Relaxed structures from a DFT study of CHCCHCHCHCCH adsorbed on Rh(100)

They can include metastable forms and reference structures, such as a clean host or a free molecule. Learned potentials proposed many of the starting structures, and made any amorphous part.

A slab (C7H5Rh80), relaxed in rev-vdW-DF2 with the first 48 atoms held:
92
Lattice="10.7803 0 0 0 10.7803 0 0 0 22.5" pbc="T T F"
Rh 0 0 6
Rh 2.695 0 6
Rh 5.39 0 6
Rh 8.085 0 6
Rh 0 2.695 6
Rh 2.695 2.695 6
Rh 5.39 2.695 6
Rh 8.085 2.695 6
Rh 0 5.39 6
Rh 2.695 5.39 6
Rh 5.39 5.39 6
Rh 8.085 5.39 6
Rh 0 8.085 6
Rh 2.695 8.085 6
Rh 5.39 8.085 6
Rh 8.085 8.085 6
Rh 1.347 1.347 7.906
Rh 4.043 1.347 7.906
Rh 6.738 1.347 7.906
Rh 9.433 1.347 7.906
Rh 1.347 4.043 7.906
Rh 4.043 4.043 7.906
Rh 6.738 4.043 7.906
Rh 9.433 4.043 7.906
Rh 1.347 6.738 7.906
Rh 4.043 6.738 7.906
Rh 6.738 6.738 7.906
Rh 9.433 6.738 7.906
Rh 1.347 9.433 7.906
Rh 4.043 9.433 7.906
Rh 6.738 9.433 7.906
Rh 9.433 9.433 7.906
Rh 0 0 9.811
Rh 2.695 0 9.811
Rh 5.39 0 9.811
Rh 8.085 0 9.811
Rh 0 2.695 9.811
Rh 2.695 2.695 9.811
Rh 5.39 2.695 9.811
Rh 8.085 2.695 9.811
Rh 0 5.39 9.811
Rh 2.695 5.39 9.811
Rh 5.39 5.39 9.811
Rh 8.085 5.39 9.811
Rh 0 8.085 9.811
Rh 2.695 8.085 9.811
Rh 5.39 8.085 9.811
Rh 8.085 8.085 9.811
Rh 1.353 1.345 11.725
Rh 4.051 1.345 11.725
Rh 9.42 1.344 11.73
Rh 6.747 1.357 11.748
Rh 1.35 4.047 11.721
Rh 4.039 4.043 11.742
Rh 6.734 4.03 11.73
Rh 9.426 4.036 11.719
Rh 1.348 6.738 11.73
Rh 4.042 6.744 11.732
Rh 6.735 6.743 11.725
Rh 9.437 6.74 11.721
Rh 1.354 9.432 11.732
Rh 4.035 9.425 11.742
Rh 6.735 9.442 11.725
Rh 9.433 9.429 11.742
Rh 5.379 5.398 13.54
Rh 0.008 10.769 13.54
Rh 2.698 0.009 13.552
Rh 5.393 0.003 13.551
Rh 8.078 0.005 13.56
Rh 10.773 2.613 13.589
Rh 2.699 2.708 13.634
Rh 5.395 2.688 13.56
Rh 2.695 5.367 13.647
Rh 8.003 5.383 13.589
Rh 2.683 8.073 13.558
Rh 5.399 8.088 13.552
Rh 8.098 8.089 13.634
Rh 10.757 8.085 13.647
Rh 8.125 2.735 13.684
Rh 0.032 5.422 13.707
C 0.587 3.989 15.035
C 9.379 5.977 15.035
C 2.011 4.037 15.076
C 9.427 7.401 15.076
C 10.358 3.176 15.638
C 8.566 4.967 15.638
C 8.94 3.55 15.658
H 2.559 4.044 16.032
H 9.434 7.949 16.032
H 10.655 2.343 16.287
H 8.313 2.922 16.303
H 7.733 5.264 16.287

A slab (C7H5Rh80), relaxed in rev-vdW-DF2 with the first 48 atoms held:
92
Lattice="10.7803 0 0 0 10.7803 0 0 0 22.5" pbc="T T F"
Rh 0 0 6
Rh 2.695 0 6
Rh 5.39 0 6
Rh 8.085 0 6
Rh 0 2.695 6
Rh 2.695 2.695 6
Rh 5.39 2.695 6
Rh 8.085 2.695 6
Rh 0 5.39 6
Rh 2.695 5.39 6
Rh 5.39 5.39 6
Rh 8.085 5.39 6
Rh 0 8.085 6
Rh 2.695 8.085 6
Rh 5.39 8.085 6
Rh 8.085 8.085 6
Rh 1.347 1.347 7.906
Rh 4.043 1.347 7.906
Rh 6.738 1.347 7.906
Rh 9.433 1.347 7.906
Rh 1.347 4.043 7.906
Rh 4.043 4.043 7.906
Rh 6.738 4.043 7.906
Rh 9.433 4.043 7.906
Rh 1.347 6.738 7.906
Rh 4.043 6.738 7.906
Rh 6.738 6.738 7.906
Rh 9.433 6.738 7.906
Rh 1.347 9.433 7.906
Rh 4.043 9.433 7.906
Rh 6.738 9.433 7.906
Rh 9.433 9.433 7.906
Rh 0 0 9.811
Rh 2.695 0 9.811
Rh 5.39 0 9.811
Rh 8.085 0 9.811
Rh 0 2.695 9.811
Rh 2.695 2.695 9.811
Rh 5.39 2.695 9.811
Rh 8.085 2.695 9.811
Rh 0 5.39 9.811
Rh 2.695 5.39 9.811
Rh 5.39 5.39 9.811
Rh 8.085 5.39 9.811
Rh 0 8.085 9.811
Rh 2.695 8.085 9.811
Rh 5.39 8.085 9.811
Rh 8.085 8.085 9.811
Rh 1.346 1.334 11.733
Rh 4.046 1.345 11.73
Rh 6.739 1.352 11.736
Rh 9.437 1.35 11.733
Rh 1.347 4.039 11.729
Rh 4.035 4.043 11.734
Rh 6.733 4.039 11.722
Rh 9.446 4.049 11.743
Rh 1.345 6.734 11.74
Rh 4.036 6.738 11.725
Rh 6.733 6.74 11.718
Rh 9.438 6.735 11.73
Rh 1.343 9.416 11.739
Rh 4.043 9.437 11.722
Rh 6.752 9.447 11.711
Rh 9.446 9.428 11.737
Rh 8.083 0.004 13.546
Rh 2.694 2.659 13.543
Rh 8.08 2.708 13.55
Rh 5.398 10.771 13.547
Rh 0.003 2.688 13.556
Rh 5.394 2.707 13.551
Rh 2.685 5.285 13.644
Rh 5.38 5.413 13.619
Rh 8.045 5.381 13.607
Rh 2.736 8.094 13.64
Rh 5.407 8.098 13.598
Rh 8.074 8.124 13.603
Rh 0.004 10.776 13.557
Rh 2.697 10.763 13.552
Rh 10.746 5.38 13.716
Rh 0.058 8.094 13.687
C 3.391 6.759 15.027
C 9.843 6.788 14.999
C 4.813 6.815 15.054
C 8.45 6.751 15.077
C 0.294 7.113 15.631
C 2.546 5.84 15.725
C 1.111 5.879 15.691
H 5.375 6.809 16.003
H 7.897 6.752 16.026
H 0.626 5.052 16.227
H 0.455 7.945 16.334
H 3.019 5.078 16.359
